Calculated properties

Within r2SCAN+rVV10, HfS2 (hafnium(IV) sulfide) (P-3m1) (1T, shear along [2-1-10] on (0001), with the other stress components fully relaxed) (remark: the indices depend on the axes' setting, which may be turned 180° about c from the usual one) is found to have a shortest Hf–S bond length at peak stress among bonds present in the unstrained crystal of 2.54 Å and a maximum Hf–S bond length at peak stress (bonds as defined in the unstrained crystal) of 2.54 Å.